DFT results

1. amorphous HfO2 with 6.7 OH per 100 Å² of surface, reaction O-H* + GaMe3 → O-GaMe2* + CH4 (GaMe3 = trimethylgallium), 1.19 nm² cell, gas at 10 Pa: transition-state theory on rev-vdW-DF2//r2SCAN+rVV10 (remark: this method missed its lab check on sticking probabilities; one patch of a glass that a learned potential made) log10 of the net rate per site in s⁻¹, ignoring competing reactions (150 °C) 3.5, log10 of the net rate per site in s⁻¹, ignoring competing reactions (250 °C) 2.5, log10 of the net rate per site in s⁻¹, ignoring competing reactions (350 °C) 1.8, log10 of the net rate per site in s⁻¹, ignoring competing reactions (450 °C) 1.4
2. bare Ru(0001), reaction Ru(tmm)(CO)3 → C7H5O3Ru* + H* (by C-H scission; Ru(tmm)(CO)3 = tricarbonyl(trimethylenemethane)ruthenium) at a full inhibitor layer of butanethiol (bound by BuSH → C4H9S* + ½ H2; 5.7 per nm²), less one molecule per cell,, 1.57 nm² cell, gas at 10 Pa: transition-state theory on r2SCAN+rVV10 (remark: not checked against measurements; an unconfirmed saddle; assumes that the H is carried off; with estimated vibrations) log10 of the net rate per site in s⁻¹, ignoring competing reactions (150 °C) -7.1, log10 of the net rate per site in s⁻¹, ignoring competing reactions (250 °C) -6.0, log10 of the net rate per site in s⁻¹, ignoring competing reactions (350 °C) -5.2
3. amorphous SiO2 with 4.1 OH per 100 Å² of surface, reaction Mo(cht)(CO)3 → Mo(cht)(CO)2* + CO (Mo(cht)(CO)3 = tricarbonyl(cycloheptatriene)molybdenum) at a full inhibitor layer of (dimethylamino)trimethylsilane (bound by SiMe3(NMe2) + H* → SiC3H9* + C2H7N; 2.8 per nm²), less one molecule per cell,, 1.45 nm² cell, gas at 10 Pa: transition-state theory on optB88-vdW//r2SCAN+rVV10 (remark: not checked against measurements; from a constrained structure, not a true saddle; one patch of a glass that a learned potential made; the slab has a lower form; with estimated vibrations) log10 of the net rate per site in s⁻¹, ignoring competing reactions (150 °C) -14.2, log10 of the net rate per site in s⁻¹, ignoring competing reactions (250 °C) -11.7, log10 of the net rate per site in s⁻¹, ignoring competing reactions (350 °C) -10.0
4. a-Si3N4 slab terminated by NH2 (4.3 nm⁻²) and NH (4.3 nm⁻²), reaction N-H* + HfCp2Me2 → N-Hf(C5H5)2Me* + CH4 (HfCp2Me2 = bis(cyclopentadienyl)dimethylhafnium) at a full inhibitor layer of acetic acid (bound by AcOH + NH2* → C2H3O2* + NH3; 4.3 per nm²), less one molecule per cell,, 1.16 nm² cell, gas at 10 Pa: transition-state theory on optB88-vdW//r2SCAN+rVV10 (remark: not checked against measurements; its edge-sharing tetrahedra may be unusually reactive; one patch of a glass that a learned potential made; the slab has a lower form; with estimated vibrations) log10 of the net rate per site in s⁻¹, ignoring competing reactions (150 °C) -10.0, log10 of the net rate per site in s⁻¹, ignoring competing reactions (250 °C) -8.7, log10 of the net rate per site in s⁻¹, ignoring competing reactions (350 °C) -7.9